Simulation summary

Task: estimate the BLYP result for A15 V3Ir [Pm-3n].
Answer: formation energy -0.51 eV per atom